Calculations on an N atom (bonded to H, C and Si; donating an H bond to O; one of 2 alike) of intact adsorbed SiH2(NHtBu)2 on O(2×2)/Ru(0001) surface with hcp-site O at 1/4 ML coverage (coverage 0.57 per nm²) with r2SCAN on r2SCAN+rVV10 geometries (remark: at best metastable, as a reacted form is lower) yield a N Bader charge (ground state) of -1.62 e, a net Bader charge of the core-ionized nitrogen atom, core-hole charge included of -1.45 e and a Bader electron gain ΔN of the adsorbate in response to core ionization (overestimates the transferred charge) of 0.35.

Calculations on the Be-H pair (Be(Ga)–H(i)) in gallium mononitride (GaN) (charge 0, atom: N with 1 Be at 1.70 Å and 3 Ga at 1.95 to 1.97 Å, 1.7 Å from the defect) with r2SCAN yield a net Bader charge on N in the ground state of -1.79 e and a defect-induced change in the Bader charge on nitrogen of -0.18 e.